a C dangling bond (backed by three Si) near the interface of SiO2 on the polar faces of 4H-SiC (model 3), 0.9 Å into the 4H-SiC from interface 2, the C face, (000-1), of 4H-SiC against SiO2 / HSE06 (remark: one site in one model; one charge is only metastable; this method failed its lab check) / Et − Ev (+1/0), 4H-SiC: -0.16 eV